Within PBEsol, ordered NiSb$_{0.5}$As$_{0.5}$ (space group P$\bar{6}$m2) is found to have an enthalpy of formation of -0.29 eV per atom.
Hf$_{2}$SO (space group P$\bar{6}$m2) was studied in PBEsol, where its calculated band gap E$_{g}$ equals 0.00 eV.
Within PET-OMat-S (machine-learned potential), ordered Si$_{2}$Sn$_{0.5}$Ge$_{0.5}$C (space group Pm) ((3+3) SL) is found to have an average volume per atom of 16.9 Å³/atom.
Within HSE06, ordered Ga$_{0.75}$Al$_{0.25}$P$_{0.5}$Sb$_{0.25}$As$_{0.25}$ (space group Cm) ((1+1) SL) is found to have a calculated band gap E$_{g}$ of 1.25 eV.
YSc$_{2}$N$_{3}$ (space group P$\bar{3}$m1) was studied in PBEsol, where its enthalpy of formation equals -1.98 eV per atom.
Within rev-vdW-DF2, ordered W$_{0.5}$Mo$_{0.5}$S$_{2}$ (space group P$\bar{6}$m2) is found to have an enthalpy of formation of -1.01 eV per atom.
Within PBEsol, ordered NiGe$_{0.25}$Si$_{0.75}$ (space group Pm) is found to have an enthalpy of formation of -0.51 eV per atom.
A 2D form of Ce$_{2}$TeI$_{2}$ (bilayer, 0° twist, I atop Te) was studied in PBEsol, where its magnetic moment equals 0.46 Bohr magnetons per atom.
A sheet of PbHgTe2 (two layers, parallel, Te over Te) was studied in LDA, where its calculated band gap E$_{g}$ equals 0.34 eV.
Within PBEsol, half-Heusler ZrNiGe is found to have a crystallographic density D$_{x}$ of 7.495 g/cm3, a ⟨d$_{NN}$⟩ of 2.520 Å, a lattice parameter along the a axis of 5.821 Å and an average bond length from Ni to its 8 closest atoms of 2.520 Å.
Within PBEsol, ordered Sn$_{0.25}$Ge$_{0.75}$S (space group Pm) is found to have an enthalpy of formation of -0.31 eV per atom.
A 2D form of TaSSe was studied in PBE+D3(BJ) (remark: doubtful), where its work function equals 5.68 eV.
Within PBEsol+D3, Al$_{3}$Ga$_{3}$P$_{4}$As$_{2}$ (space group Cm) ((2+2) SL) is found to have an electron effective mass of 0.33 m0.
Within LDA, a 2D form of WSSe (bilayer, 0° twist, S at the hollow site) (remark: doubtful) is found to have an ionization potential (IP) of 4.54 eV.
Within r2SCAN, Pd$_{4}$SnPbGe$_{2}$ (space group P2$_{1}$) ((2+2) SL) is found to have an average volume per atom of 18.3 Å³/atom.
Within PBE, VSnSe$_{4}$ (space group P$\bar{3}$m1) is found to have a density of states within about 0.4 eV of the Fermi energy of 0.495 states/eV per atom, a spin polarisation of the electronic states near the Fermi level of 68.09 % and a maximum spin magnetic moment on a single atom of 1.673 Bohr magnetons.
Within PBEsol, PdNiSe$_{4}$ (space group P2/m) is found to have an enthalpy of formation of -0.32 eV per atom.
ScInGaAlO$_{6}$ (space group R3) ((2+2) SL) was studied in vdW-DF-cx (remark: doubtful), where its reciprocal of the direction-averaged inverse hole effective mass equals 5.138 m0.
Within PBEsol, MnFeNi (space group I4mm) (remark: doubtful) is found to have an average volume per atom of 10.4 Å³/atom.
CaAlIn (space group Imma) ((1+1) SL) was studied in PBEsol, where its enthalpy of formation equals -0.35 eV per atom.
Within MACE-MPA-0 (machine-learned potential), YLuO$_{3}$ (space group P$\bar{3}$m1) ((2+2) SL) is found to have an enthalpy of formation of -3.70 eV per atom.
Within PBE, AuSn2Sb2 (space group Pban) (2 + 2 superlattice) is found to have an average volume per atom of 26.7 Å³/atom.
Within optB86b-vdW, Ti2Nb2Si3Pd (space group Pmmm) is found to have a calculated band gap E$_{g}$ of 0.00 eV.
Within LDA, ordered CaTe$_{0.5}$Se$_{0.5}$ (space group P4/mmm) ((1+1) SL) is found to have a calculated band gap E$_{g}$ of 1.51 eV.